DFT results

We ran r2SCAN on a neutral Ra-on-Zr antisite defect (Ra_Zr) in cubic O6Ra2SnZr [No. 225] (40-atom cell) and found that its mean outward shift of the defect site's first shell of neighbours is 0.178 Å and its largest shift of a host atom is 0.178 Å.

When a neutral Se vacancy in Ni3Bi2Se2 [I213] (28-atom cell) is calculated with r2SCAN, the mean outward shift of the defect site's first shell of neighbours is -0.108 Å and the largest shift of a host atom is 0.233 Å.

We ran PBEsol on a neutral Fe-on-Cr antisite defect (Fe_Cr) (site 2 of 2) in orthorhombic Cr4FeMgO8 [No. 44] (28-atom cell) and found that its mean outward shift of the defect site's first shell of neighbours is 0.063 Å and its largest shift of a host atom is 0.075 Å.

We ran r2SCAN on a neutral Mo monovacancy (V_Mo) in tetragonal Al4Ir5Mo [No. 123] (40-atom cell) and found that its mean outward shift of the defect site's first shell of neighbours is -0.034 Å and its largest shift of a host atom is 0.118 Å.

When a neutral Ta monovacancy (V_Ta) in tetragonal Mo4Ta [No. 139] (25-atom cell) is calculated with r2SCAN, the mean outward shift of the defect site's first shell of neighbours is -0.013 Å and the largest shift of a host atom is 0.016 Å.

When a neutral Ga monovacancy (V_Ga) (next to 7 Ga, 2 Ni and 2 Sc) in tetragonal CoGa10NiSc2 [No. 123] (28-atom cell) is calculated with r2SCAN, the mean outward shift of the defect site's first shell of neighbours is -0.037 Å and the largest shift of a host atom is 0.399 Å.

We ran r2SCAN on a neutral Hf vacancy in HfNbO4 [P-421m] (24-atom cell) and found that its mean outward shift of the defect site's first shell of neighbours is 0.176 Å and its largest shift of a host atom is 0.265 Å.

We ran r2SCAN on a neutral O monovacancy (V_O) (4-fold site) in orthorhombic CoCuMgO4 [No. 74] (28-atom cell) and found that its mean outward shift of the defect site's first shell of neighbours is 0.054 Å and its largest shift of a host atom is 0.169 Å.